First-principles data

HfO6Pb2Ru (Fm-3m, #225)
functional: DFT (PBE)
mean density of states in a window of roughly ±0.2 eV centred on EF: 0.281 states/eV per atom
spin polarization near EF: -92.81 %
maximum atom-resolved spin moment: 1.046 μ_B